DFT results

| Crystal | Space group | System | Theory | Remark | κph at T = 200 K [W/m·K] | κph at T = 400 K [W/m·K] | κph at T = 600 K [W/m·K] |
|---|---|---|---|---|---|---|---|
| 3C-SiC | F-43m, cubic | sodium at the carbon position, charge state +3, off-center Na, free-carrier scattering neglected, defect concentration 1×10²⁰ cm⁻³ | r2SCAN + T-matrix and Boltzmann transport | this method missed its lab check on dopants that give free carriers; the defect's scattering is probably a little low; rough, as an atom is too loosely held to be harmonic | 148 | 114 | 89.9 |